First-principles data

We ran PET-OMAD-S (machine-learned potential) on Li2HCl (No. 123) (remark: doubtful: the cell and its end members may not have kept one structure) and found that its energy relative to the composition-weighted average of LiCl and LiH in their Fm-3m forms is 126.1 meV per atom.